First-principles data

formula & space group & system & functional & remark & result \\
\hline
AgAlS2 & Pna21 & (100) surface, 6.6 Å film & DFT (PBEsol) & - & electron affinity 3.52 eV \\
Tc2P3 & C2/m & (100) surface, 5.1 Å film & DFT (PBEsol) & - & density of states within about 0.2 eV of the Fermi level 0.570 states/eV per atom \\
Zn3Hg2Se2Te3 & Cm & - & Stillinger-Weber (force field) & - & shear modulus (Hill average) 21.12 GPa; Young's modulus (Hill average) 56.13 GPa; highest zone-centre vibration of the computed cell 301.4 cm⁻¹; Poisson's ratio (Hill average) 0.329; longitudinal speed of sound in a polycrystal 3.512 km/s; transverse speed of sound in a polycrystal 1.775 km/s \\
FeCo2PtNi4 & P4mm & neutral Ni-site vacancy (next to 4 Co, 4 Ni and 4 Pt), supercell of 32 atoms & PBEsol+DMFT & - & largest lasting moment of a d shell in the paramagnet 2.461 μB; largest instantaneous moment of a d shell 2.716 μB \\
CrB-type HfPt & - & neutral antisite Pt on the Hf sublattice, supercell of 24 atoms & DFT (r2SCAN) & - & density of states within about 0.4 eV of the Fermi level 0.494 states/eV per atom \\
HfNb3O6 & R-3 & - & BLYP & - & calculated widest gap near the Fermi level 1.048 eV; calculated gap between filled and empty levels 1.048 eV \\
InAl5As6 & C2 & - & HSEsol & doubtful & electron effective mass 0.31 m_e \\
SrPd2Au4 & I4/mmm & (100) surface, 3.5 Å film & DFT (r2SCAN) & - & surface energy 1.27 J/m2 \\
(100)-oriented Ta3TiC4 surface & I4/mmm & film thickness 8.8 Å & DFT (r2SCAN) & - & surface energy 1.64 J/m2 \\
HfTa5Mo6 & Immm & (001) surface, 6.8 Å film & DFT (PBEsol) & - & density of states within about 0.2 eV of the Fermi level 1.065 states/eV per atom \\
(11-20)-oriented Ge3SeTe2 surface & P3m1 & film thickness 4.1 Å & DFT-LDA & - & electron affinity 4.29 eV \\
Sn2Si5CGe6 & P1 & neutral Si-site vacancy (site 2 of 3), 42-atom supercell, referenced to the pure elements & PET-OMAD-S (machine-learned potential) & - & formation energy 1.74 eV \\